DFT results

According to r2SCAN, the Hf7SiO16(01-1) surface (space group P1) has a surface energy of 1.26 J/m².

At the r2SCAN+rVV10 level, the potassium manganese chloride(102) surface (space group Pnma) shows a surface energy of 0.31 J/m².

At the r2SCAN level, the (118) surface of MnPt2 (space group I41/amd) shows a surface energy of 1.93 J/m².

At the r2SCAN+rVV10 level, the Ga2Si2O7(11-1) surface (space group C2/c) shows a surface energy of 1.02 J/m².

At the r2SCAN+rVV10 level, the CaCu5-type SrCu5(20-21) surface shows a surface energy of 1.34 J/m².

According to r2SCAN, the zinc sulfide(10-11) surface (space group R3m) has a surface energy of 0.62 J/m².

At the r2SCAN+rVV10 level, the thallium tantalum selenide(100) surface (space group I-43m) shows a surface energy of 0.30 J/m².

At the r2SCAN level, the (100) surface of KGa3 (space group I-4m2) shows a surface energy of 0.58 J/m².